Calculated properties

We ran PET-OMat-S (machine-learned potential) on boron-site germanium in Al5BN6 (R3, rhombohedral) (1 in 4) and found that its substitution energy E_sub is 1.13 eV.

When the (110) surface of zinc-blende ZnS (F-43m) (3.8 Å film) is calculated with DFT (PBEsol), the average distance from each atom to its closest neighbor is 2.239 Å, the slab thickness between the outermost nuclei is 2.208 Å and the minimum distance between any two atoms is 2.239 Å.